Simulation summary

formula; space group; system; functional; remark; surface energy [J/m²]
(010) F3Tl surface; Pnma; t_film = 10.6 Å; HSE06; doubtful: it includes the strain energy of another functional's geometry; 0.15